Computed values

Compound & Space group & Functional & Result \\
\hline
hexagonal CaPt2In & P63/mmc, no. 194 & r2SCAN & volume-specific absorption cross-section σ_abs/V of a small sphere in H₂O (400–700 nm) 25 μm²/μm³; volume-specific absorption cross-section σ_abs/V of a small sphere in H₂O (700–1350 nm) 5.2 μm²/μm³ \\
triclinic CoRuF6 & P1, no. 1 & r2SCAN+U & net magnetic moment μ 0.00 μB per atom \\
tetragonal Pt6InSn & P4/mmm, no. 123 & r2SCAN & EFG V_zz (In) 0.38 ×10²¹ V/m²; electric field gradient asymmetry η at the indium nucleus 0.00; magnitude of e²qQ/h at the In site 7.16 MHz; highest nuclear quadrupole resonance frequency of indium 1.19 MHz; EFG V_zz (Sn) -0.26 ×10²¹ V/m²; electric field gradient asymmetry η at the tin nucleus 0.00 \\
LiBaLaCl6 & P-31c & r2SCAN+rVV10 & density of states effective mass for electrons 46 mₑ; effective density of states in the conduction band at room temperature 7.9e+21 cm^-3; energy separation to the next conduction band 0.00 eV; effective mass (holes) 10 mₑ; hole density-of-states effective mass 17 mₑ; hole effective density of states (Nv) at room temperature 1.8e+21 cm^-3 \\
tetragonal La4ScGa5 & P4/mmm, no. 123 & r2SCAN & bulk modulus B 60 GPa \\
orthorhombic Rb3TaTe2Se2 & Fmm2, no. 42 & r2SCAN+rVV10 & volume per atom 38.9 Å^3/atom \\
rhombohedral La2Ni3Rh & R-3m, no. 166 & r2SCAN & resistivity × MFP, worst axis 16.9 ×10⁻¹⁶ Ω m² \\
triclinic V5W3O20 & P-1, no. 2 & r2SCAN+U & elastic stiffness C11 289 GPa; elastic stiffness C12 68.6 GPa; elastic stiffness C13 107 GPa; elastic stiffness C22 121 GPa; elastic stiffness C23 89.8 GPa; elastic stiffness C33 220 GPa \\
monoclinic Zr6Sb2N & C2/m, no. 12 & r2SCAN & Zr 4d contribution to N(E_F) in states per eV per Zr atom 0.71; Sb 5s contribution to N(E_F) in states per eV per Sb atom 0.009; Sb 5p contribution to N(E_F) in states per eV per Sb atom 0.060; N 2p contribution to N(E_F) in states per eV per N atom 0.063 \\
rhombohedral Mn2Rh4GaGe & R-3m, no. 166 & r2SCAN & unscreened Drude plasma energy 4.12 eV; lowest plasmon energy ħω_pl 19.15 eV; absorptance averaged over the solar spectrum in the opaque limit 48 %; luminous transmittance of a 10 nm thick film 26 %; energy width ΔE of the hyperbolic window 0.00 eV; average interband contribution to Im(ε) in the 800–2500 nm range 24 \\
tetragonal CuGaAl4 & I41/amd, no. 141 & r2SCAN & n(Cu 3d) per atom summed over filled states 9.7; DOS-weighted average of E − E_F over occupied Cu 3d states -4.63 eV; n(Ga 4s) per atom summed over filled states 1.0; DOS-weighted average of E − E_F over occupied Ga 4s states -7.73 eV; n(Ga 4p) per atom summed over filled states 2.7; DOS-weighted average of E − E_F over occupied Ga 4p states -3.97 eV \\
cubic Rb2NaCdF6 & Fm-3m, no. 225 & r2SCAN & volume per atom 16.4 Å^3/atom \\